Simulation summary

## diamond cubic silicon [Fd-3m], nearest-neighbor Sn_Si–N_i pair, charge 0, spin 1/2, about Cs symmetry, nucleus: Sn with 4 Si at 2.55 to 2.64 Å, part of the defect, 3.22 Å from the atom with the most spin
DD-PBE0 on HSE06 geometries results
remark: sensitive to the k-mesh
site spin magnetisation (Voronoi-cell integration): 0.035 electrons

## baddeleyite-type hafnium oxide, point defect Cr_Hf, charge +1, spin 1/2, about C1 symmetry, nucleus: Hf with 7 O at 2.05 to 2.28 Å, 3.32 Å from the atom with the most spin
HSE results
site spin magnetisation (Voronoi-cell integration): 0.003 electrons
d contribution to the site's PAW-sphere spin magnetisation: 0.002 electrons

## 4H-silicon carbide, nearest-neighbor Al_Si–V_C pair, 4H polytype, charge 0, spin 1/2, on the hexagonal site of C and the quasi-cubic site of Si, about Cs symmetry, nucleus: Si with 3 C at 1.87 to 1.88 Å, with the most spin
DD-PBE0 on HSE06 geometries results
site spin magnetisation (Voronoi-cell integration): 0.374 electrons

## beta-silicon nitride, point defect Y_Si, charge -2, spin 1/2, about Cs symmetry, nucleus: Si with 4 N at 1.70 to 1.74 Å, 5.29 Å from the atom with the most spin, mean of 2 alike
DD-PBE0 on HSE06 geometries results
remark: this charge is never the stable one
site spin magnetisation (Voronoi-cell integration): 0.007 electrons

## α-quartz silica [P3221], point defect As_Si, charge 0, spin 1/2, about C2 symmetry, nucleus: Si with 4 O at 1.61 to 1.63 Å, 3.13 Å from the atom with the most spin, mean of 2 alike
r²SCAN on HSE06 geometries results
remark: this charge is never the stable one
site spin magnetisation (Voronoi-cell integration): 0.001 electrons

## sinoite (disilicon dinitride oxide), nearest-neighbor V_O–V_Si pair, charge -1, spin 1/2, about C1 symmetry, nucleus: Si with 1 O at 1.63 Å and 3 N at 1.69 to 1.76 Å, 1.69 Å from the atom with the most spin
r²SCAN on HSE06 geometries results
site spin magnetisation (Voronoi-cell integration): 0.004 electrons

## zincblende Si0.5Ge0.5 [F-43m], nearest-neighbor C_Si–H_i pair, an ordered alloy, charge 0, spin 1/2, about C3v symmetry, nucleus: Si with 4 Ge at 2.35 to 2.40 Å, 2.35 Å from the atom with the most spin, mean of 3 alike
r²SCAN on HSE06 geometries results
site spin magnetisation (Voronoi-cell integration): 0.017 electrons